Simulation summary

## BaSrRu2Rh4In8 (P2/m)
PET-OMat-S (machine-learned potential) results
shear modulus (Hill average): 35.25 GPa
Young's modulus (Hill average): 89.69 GPa
Poisson's ratio (Hill average): 0.272
longitudinal speed of sound in a polycrystal: 3.725 km/s
transverse speed of sound in a polycrystal: 2.084 km/s
elastic Debye temperature: 244.7 K

## trigonal PtCo$_{4}$Ni (P3m1)
MACE-MPA-0 (machine-learned potential) results
shear modulus (Hill average): 93.52 GPa
Young's modulus (Hill average): 243.7 GPa
elastic constant C11: 358.8 GPa
elastic constant C12: 153.7 GPa
elastic constant C13: 117.5 GPa
elastic constant C33: 362.6 GPa